DFT results

DFT (r2SCAN) gives Mg2PdBi [P4/mmm] a R(450 nm) of 67 %, a R(550 nm) of 82 %, a R(633 nm) of 85 % and a R(650 nm) of 85 %.